Within r²SCAN+rVV10, the band of the Mo-N stretch of N bonded to Mo and three Ti (mixed with the symmetric Ti-N stretch of N bonded to Mo and three Ti; one mode per cell) at the reacting site after the step N-H* + MoO2Cl2 → N-MoO2Cl* + HCl on TiN(111), with a full layer of NH in the places of the next N (0.9 nm² cell) (remark: an idealized termination; the product may have lower forms) is found to have a mean length of the stretching bonds of 1.864 Å, a Cartesian force constant between the bond's two atoms (along the bond) of 20.6 eV/Å² and a share of the named motion in the band of 61 %.
Within r²SCAN+rVV10 on r²SCAN geometries, borosilicate glass (4 B : 15 Si) with a single La interstitial (charge state +1, E$_{F}$ at midgap, averaged over the lowest-energy site of each cell) (remark: not checked against measurements; the glass is a bond-switching model) is found to have a solution energy (against bulk La) of -1.58 eV and a solution energy (against a free La atom) of -5.79 eV.
The band of the antisymmetric C-H stretch of CH3 bonded to C (6 modes per cell) at the reacting site after the step O-HfCl3* + tBuOH → O-HfCl2(OtBu)* + HCl (earlier: HfCl4 binds at O-H and loses Cl as HCl) on α-cristobalite SiO2(101) with 4.9 single silanols per nm² (1.6 nm² cell) was studied in GGA-PBEsol (remark: the product may have lower forms), where its mean length of the stretching bonds equals 1.104 Å.
An O atom (bonded to 2 In, 1 Ga and 1 Zn at 1.86 to 2.27 Å) in amorphous 3:2:1 indium-gallium-zinc oxide (quenched, defect-free, sample ID 8) was studied in r²SCAN (remark: such values missed their lab check; a learned potential made the glass; the sign means little, as η is near 1), where its quadrupole coupling C_Q of ¹⁷O equals 2.11 MHz and its field-gradient asymmetry η equals 0.92.
Within transition-state theory on r²SCAN+rVV10, the reaction SiH4(g) → SiH3* + H* (dissociative adsorption; SiH3 goes to the P atom and H to the In atom) at two bonded surface atoms (bare In and bare P) on (2×2) reconstruction of clean InP(111)A (surface supercell of 1.80 nm²) (remark: this method missed its lab check on barriers) is found to have a log10 of the rate of crossing the barrier in s⁻¹ (from the gas at 1 Torr, per free site, 400 °C) of -3.0, a log10 of the rate of crossing the barrier in s⁻¹ (from the gas at 1 Torr, per free site, 550 °C) of -1.9, a log10 of the rate of crossing the barrier in s⁻¹ (from the gas at 1 Torr, per free site, 700 °C) of -1.1 and a log10 of the rate constant of crossing the barrier in s⁻¹ (from the adsorbed state, 400 °C) of 4.1.
Within r²SCAN+rVV10, the reaction Sn(NMe2)4 → Sn(NMe2)3* + NMe2* (dissociative adsorption) on m-HfO$_{2}$(-111) (clean) (surface supercell of 1.31 nm²) is found to have a length of the new Sn-O bond in the product of 1.98 Å and a length of the new N-Hf bond in the product of 2.13 Å.
The band of the C-C stretch of CH3 bonded to C (mixed with the rock of CH3 bonded to C; bend of CH bonded to two C and Ru; one mode per cell) at the reacting site after the step Ru(EtCp)2 → C14H17Ru* + H* (Ru(EtCp)2 dissociates at a C-H bond of an ethyl's CH3) on p(2×2)-O on Ir(111) at a quarter monolayer in fcc hollows (simulation cell of 1.0 nm²) was studied in r²SCAN+rVV10 (remark: the product may have lower forms), where its mean length of the stretching bonds equals 1.522 Å, its Cartesian force constant between the bond's two atoms (along the bond) equals 18.4 eV/Å² and its share of the named motion in the band equals 37 %.
Li on the Al site (Li$_{\mathrm{Al}}$) in Ni$_{2}$Al$_{3}$ [P-3m1] (lowest-energy inequivalent site, rich limits bounded by the elemental phases or spontaneous vacancy formation, competing compounds not considered) was studied in r²SCAN (remark: not checked against measurements), where its solution energy (Ni-rich, Li from bulk Li) equals 0.44 eV and its solution energy (Al-rich, Li from bulk Li) equals 1.50 eV.